Computed values

Task: estimate the GGA-PBEsol result for Mg2Pd2Ag9Au3 (space group Amm2).
Answer: ΔHf -0.2 eV/atom

Q: What does HSE give for BaSr4SnS6 (space group C2/m)?
A: The ΔHf is -2.0 eV/atom.

Task: estimate the GGA-PBEsol result for MgGaAlSeS2Te (space group P1).
Answer: ΔHf -0.8 eV/atom

Task: estimate the PET-OMAD-S (machine-learned potential) result for AgCuS6 (space group C2/m) (remark: doubtful: it includes the strain energy of another functional's geometry).
Answer: ΔHf 0.0 eV/atom

Q: What does HSE06+D3(BJ) give for a sheet of InGaSe3 (space group P2_1/m) (1L) (remark: doubtful: it includes the strain energy of another functional's geometry)?
A: The ΔHf is -0.4 eV/atom.

Q: What does GGA-PBEsol give for ScPd4Au3 (space group I4/mmm)?
A: The ΔHf is -0.5 eV/atom.

Q: What does WC give for BaSrAgB2S6 (space group Cm)?
A: The ΔHf is -1.0 eV/atom.

Task: estimate the GGA-PBEsol result for Ta6PdRhPt4 (space group I4/mmm).
Answer: ΔHf -0.6 eV/atom